orthorhombic strontium chlorate (Fdd2, no. 43) / r2SCAN+rVV10 / net moment: 0.00 μB/atom
Na2CdO2 (Iba2) / r²SCAN / net moment: 0.00 μB/atom